First-principles data

formula  symmetry  system  functional  remark  γ_surf [J m-2]
ThCo2Sn2  P4/nmm  (100) surface, 8.8 Å film  GGA-PBEsol  -  1.15
hexagonal Cu3Sn(10-10) surface  P63/mmc, #194  9.7 Å thick  GGA-PBEsol  doubtful: it includes the strain energy of another functional's geometry  1.06
trigonal Ta2CN(11-20) surface  P3m1, #156  8.1 Å thick  DFT-LDA  doubtful: it includes the strain energy of another functional's geometry  2.09
fluorite-type platinum dialuminide(1 1 1) surface  Fm-3m, #225  3.4 Å thick  SevenNet-l3i5 (machine-learned potential)  -  1.08
trigonal AlB2P2As(11-20) surface  P3m1, #156  7.0 Å thick  r2SCAN+D3(BJ)  doubtful: it includes the strain energy of another functional's geometry  1.17
rutile SnO2  P42/mnm  (100) surface, 11.9 Å film  rigid-ion Morse (force field)  -  2.20
orthorhombic magnesium germanium nitride(0 1 0) surface  Pna21, #33  13.2 Å thick  GGA-PBEsol  -  1.80
orthorhombic TaW2(0 0 1) surface  Fmmm, #69  20.4 Å thick  PW91  doubtful: it includes the strain energy of another functional's geometry  3.28
rock-salt RbBr  Fm-3m  (110) surface, 9.9 Å film  GGA-PBE  -  0.19
orthorhombic TaVP2(1 0 0) surface  Imm2, #44  8.1 Å thick  vdW-DF  doubtful: it includes the strain energy of another functional's geometry  2.60
orthorhombic PtPdGeSi(1 0 0) surface  Pmn21, #31  7.1 Å thick  DFT-LDA  doubtful: it includes the strain energy of another functional's geometry  1.76
TaNb2N3  Cm  (010) surface, 5.9 Å film  GGA-PBE  doubtful: it includes the strain energy of another functional's geometry  2.98
orthorhombic antimony telluride (Sb2Te3)  Immm, #71  (1 0 0) slab, 8.6 Å thick  GGA-PBEsol  -  0.29
BeO  P42/mnm  (001) surface, 9.4 Å film  Tersoff (force field)  -  1.57
CdIn3  P63/mmc  (0001) surface, 13.5 Å film  GGA-PBEsol  -  0.44
CoCuSn2  P-3m1  (10-10) surface, 6.9 Å film  GGA-PBEsol  -  1.22
trigonal HgZn3S4(11-20) surface  P3m1, #156  9.6 Å thick  GGA-PBEsol  -  0.33
hexagonal titanium nitride (TiN)  P63/mmc, #194  (10-10) slab, 10.1 Å thick  PET-OMAD-S (machine-learned potential)  -  2.36
SrPd2As2  I4/mmm  (100) surface, 8.7 Å film  DFT-LDA  doubtful: it includes the strain energy of another functional's geometry  0.97
trigonal Pb3SSeTe(11-20) surface  P3m1, #156  10.9 Å thick  GGA-PBE  doubtful: it includes the strain energy of another functional's geometry  0.35
Pt2GeSi  Pmma  (100) surface, 9.9 Å film  RPBE  doubtful: it includes the strain energy of another functional's geometry  0.33
monoclinic VMoPt4(1 0 0) surface  C2/m, #12  8.4 Å thick  MACE-MPA-0 (machine-learned potential)  -  2.12
orthorhombic IrPdGe2(0 1 0) surface  Pmc21, #26  12.4 Å thick  PET-OMat-S (machine-learned potential)  -  1.32
orthorhombic TaNbP2(0 1 0) surface  Imm2, #44  10.0 Å thick  GGA-PBE  -  2.67